First-principles data

Compound & Case & Functional & Remark & ΔE$_{ads}$ for the molecularly adsorbed state (negative = stable) [eV] \\
\hline
amorphous SiO$_2$ surface with an OH density of 4.1 nm⁻² & bis(cyclopentadienyl)dihydridomolybdenum adsorbed, surface cell area 1.45 nm² & ωB97M-V//r2SCAN+rVV10 & not checked against measurements; one patch of a glass that a learned potential made; the slab has a lower form & -1.31 \\
clean (110) surface of tungsten & H2 adsorbed on a full inhibitor layer of butanal (bound by butanal → C4H7O* + ½ H2; 4.0 per nm²), surface cell area 1.48 nm² & RPBE//r2SCAN+rVV10 & r2SCAN+rVV10 missed its lab check on layers' densities and losses & 0.12 \\
clean (0001) surface of ruthenium & (2,4-dimethylpentadienyl)(ethylcyclopentadienyl)ruthenium adsorbed on a full inhibitor layer of bis(dimethylamino)dimethylsilane (bound by SiMe2(NMe2)2 → SiC6H17N2* + ½ H2; 1.9 per nm²), surface cell area 1.57 nm² & r2SCAN+rVV10 & not checked against measurements & -0.82 \\
non-crystalline Si$_3$N$_4$ with 4.3 surface NH$_2$ and 4.3 surface NH per square nanometer & Mo(CO)6 adsorbed on a full inhibitor layer of HCOOH (bound by HCOOH + NH2* → CHO2* + NH3; 4.3 per nm²), less one molecule per cell,, surface cell area 1.16 nm² & HSE06-D3(BJ)//r2SCAN+rVV10 & not checked against measurements; one patch of a glass that a learned potential made; the slab has a lower form & -0.70 \\